Simulation summary

Task: estimate the LAK on r2SCAN geometries result for an O atom (bonded to 2 In and 2 Zn; 3.19 Å from the defect) at an O vacancy holding one H (charge -1; as H on metal; the missing O was bonded to 2 In and 1 Zn; nearest metals In at 1.6 Å, In at 1.8 Å, Zn at 2.3 Å, In at 3.2 Å and In at 3.3 Å) in amorphous In-Zn-O with In:Zn = 1:1 (remark: such values missed their lab check; a learned potential made the glass; the structure isn't a minimum in HSE06; it may ionize in a larger cell; metals trap two of the electrons, and in HSE06 such forms are almost never as stable as charge +1; the sign means little, as η is near 1).
Answer: quadrupole coupling C_Q of ¹⁷O -1.75 MHz

Task: estimate the LAK on r2SCAN geometries result for an O atom (bonded to 1 In and 3 Zn; 3.80 Å from the defect) at an O vacancy (charge 0; the missing O was bonded to 3 In and 1 Ga; nearest metals In at 1.8 Å, In at 2.0 Å, In at 2.2 Å, Ga at 2.4 Å and Ga at 3.3 Å) in amorphous InGaZnO4 (remark: such values missed their lab check; a learned potential made the glass; the sign means little, as η is near 1).
Answer: quadrupole coupling C_Q of ¹⁷O 1.28 MHz